Simulation summary

Crystal & Space group & Theory & Atomic volume [Å3/atom] \\
\hline
GaAlNP & Cc, monoclinic & DFT (r2SCAN) & 15.0 \\
Ag$_{2}$ZnPbS$_{4}$ & I$\bar{4}$, tetragonal & SevenNet-0 (machine-learned potential) & 24.4 \\